Computed values

Task: estimate the transition-state theory on HSE06-D3(BJ)//r2SCAN+rVV10 result for tetrakis(tert-butoxo)hafnium adsorbed on amorphous Ta2O5 with 4.7 OH per 100 Å² of surface (1.27 nm² surface unit cell) (remark: not checked against measurements; crowded by its periodic images; one patch of a glass that a learned potential made; the slab has a lower form).
Answer: Arrhenius activation energy for molecular desorption (250 °C) 2.39 eV, decadic logarithm of the molecular desorption rate constant in s⁻¹ at 150 °C -6.5, decadic logarithm of the molecular desorption rate constant in s⁻¹ at 250 °C -1.0, decadic logarithm of the molecular desorption rate constant in s⁻¹ at 350 °C 2.7 and decadic logarithm of the molecular desorption rate constant in s⁻¹ at 450 °C 5.3

Task: estimate the optB88-vdW//rev-vdW-DF2 result for AlHBr* → AlH* + Br* on the Al-terminated Al3Ta(110) surface (remark: this method puts whole depositions too far uphill).
Answer: ΔrE for separately adsorbed species 0.39 eV

Q: What does PBE0-D3(BJ) give for the gas-phase reaction B(CH2Ph)Cl2 → BCl2 + CH2Ph (remark: not checked against measurements)?
A: The DH_298 (bond dissociation enthalpy) is 369.7 kJ mol⁻¹ and the reaction entropy at 298 K and 1 bar is 181 J/(mol K).

Task: estimate the r2SCAN ΔSCF on r2SCAN+rVV10 geometries result for a Cl atom (in Cl3Ti; bonded to Ti, and to Rh of the surface; one of 2 alike) of the adsorbed product of the step TiCl4 → TiCl3* + Cl* on adsorbate-free Rh(111) (θ = 1.01 nm⁻²) (remark: not checked against measurements; the product may have lower forms).
Answer: ΔEB(Cl 2p3/2) relative to Ti-bonded Cl in TiCl4 gas with the surface's pre-adsorption work function added -2.31 eV, initial-state term of ΔEB(Cl 2p3/2) relative to Cl attached to Ti in TiCl4 gas, after adding the work function Φ of the adsorbate-free surface 0.20 eV and core-hole screening part of the Cl 2p3/2 CLS relative to Cl bonded to Ti in an isolated TiCl4 molecule, with the pre-adsorption surface work function added to the binding energy -2.51 eV

Task: estimate the rev-vdW-DF2//r2SCAN+rVV10 result for Ga(NMe2)3 adsorbed on hydroxylated bixbyite In2O3(111), with 3.4 bridging OH per nm² (molecularly adsorbed at 0.56 per nm²) (remark: not checked against measurements; counts from the monomer, though the vapour can be largely dimers; a bond of the surface opens).
Answer: energy of adsorption, negative when adsorption is favorable -2.34 eV

Q: What does ωB97X-D3(BJ) give for gaseous MoCl2(NCMe) (name: (acetonitrile)dichloromolybdenum)?
A: The distance between the central Mo atom and a coordinating Cl atom is 2.255 Å, the r(Mo-N) is 1.947 Å, the θ_Cl-Mo-Cl is 123 degrees and the bond angle ∠(Cl–Mo–N) is 118 degrees.

Q: What does PBEsol ΔSCF on r2SCAN+rVV10 geometries give for a C atom (in C8H25N4Sn; bonded to 3 H and N; one of 8 alike) of reacted Sn(NMe2)4 (turned into C8H25N4Sn (with H from the slab, on Hf and O)) on hydroxylated monoclinic HfO2(-111) surface (2.3 terminal OH/nm², 2.3 bridging OH/nm²) (θ = 0.76 nm⁻²) (remark: not checked against measurements; other products may be lower)?
A: The C 1s core-level shift relative to C bonded to 3 H and N in gas-phase Sn(NMe2)4 is -0.45 eV.

Q: What does ωB97M-V//PBE0-D3(BJ) give for the gas-phase reaction Ir(EtCp)(cod) + H2O → Ir(OH)(cod) + EtCpH (cod: 1,5-cyclooctadiene) (remark: not checked against measurements)?
A: The reaction enthalpy ΔHr at T = 298 K is 219.1 kJ mol⁻¹, the ΔG_rxn at 298 K and 1 bar is 203 kJ mol⁻¹, the ΔG_rxn at 500 K and 1 bar is 190 kJ mol⁻¹ and the ΔG_rxn at 700 K and 1 bar is 178 kJ mol⁻¹.

Q: What does r2SCAN on HSE06 geometries give for Au on Si's site in diamond cubic Si in Fd-3m (charge 0, spin 1/2, about C1 symmetry, nucleus: Si with 3 Si at 2.30 to 2.36 Å and 1 Au at 2.38 Å, 3.95 Å from the atom with the most spin) (remark: not the lowest state that a search found; the ground state is unsure)?
A: The spin density integrated over the atom's Voronoi cell is 0.065 electrons.

Q: What does r2SCAN on r2SCAN+rVV10 geometries give for a Cl atom (bonded to Al of the surface; Cl-surface Al 2.12 Å) of the adsorbed product of the step HfCl3* → HfCl2* + Cl* (earlier: HfCl4 dissociates at its bond to Cl) on clean α-Al2O3(0001) slab (θ = 0.73 nm⁻²) (remark: the product may have lower forms)?
A: The ground-state partial charge on Cl from Bader analysis is -0.83 e, the Cl Bader charge (core-hole state, incl. hole charge) is 0.04 e and the adsorbate's uptake of Bader electrons in response to core ionisation (overstates the charge transfer) is 0.14.

Task: estimate the harmonic transition-state theory on optB88-vdW//rev-vdW-DF2 result for the surface reaction CHNH_ads → HCN_ads + H_ads on CoSi(100), Co/Si termination (remark: the same calculation in rev-vdW-DF2 missed its lab check on barriers).
Answer: log10 kf(200 °C) in s⁻¹ -2.5, log10 kf(300 °C) in s⁻¹ 0.2, log10 kf(400 °C) in s⁻¹ 2.1 and log10(k_rev/s⁻¹) at 300 °C, per site at unit coverages 3.4

Task: estimate the GGA-PBEsol result for ZnO (wurtzite), Be content 16.7% of cation sites (single-domain, fully relaxed Zn40Be8O48 supercell, one special quasi-random structure) (remark: not checked against measurements).
Answer: elastic tensor component C11 222 GPa, elastic tensor component C12 124 GPa, elastic tensor component C13 110 GPa, elastic tensor component C33 238 GPa and elastic tensor component C44 45 GPa